Computed values

Sc$_{4}$Al$_{3}$GaO$_{12}$ (space group R3) by PBE (remark: doubtful: it includes the strain energy of another functional's geometry) → energy of mixing from ScGaO3 and ScAlO3 in the R32 structure 0.160 meV/atom